{"formula": "MnNiZn₂Te₄ (manganese nickel zinc telluride)", "sg": "Pmm2", "case": "(001) biaxial strain, ε = -1%", "xc": "DFT (PBEsol)", "remark": "doubtful: the k-mesh, or the interpolation on it, may be too coarse", "magnetic moment [μB/atom]": 0.42}
{"formula": "intermetallic RuCoAl", "sg": "Cmcm", "case": "(001) biaxial strain, ε = +3%", "xc": "DFT (LDA)", "magnetic moment [μB/atom]": 0.64}